Computed values

Calculations on interstitial H in Ba3InSe4Br (space group I4/mcm) with r²SCAN+rVV10 with HSE06 band edges yield a (−1/+1) defect level above the top of the valence band of 1.96 eV and a (−1/+1) defect level below the bottom of the conduction band of 1.19 eV.

With r2SCAN, we obtain for the (110) surface plane of As₂Mn₃O₂Sr₂ (space group I4/mmm, #139) (terminated by MnO₂ (out of Mn₂O₂) over Sr₂MnAs₂) a work function of 3.72 eV.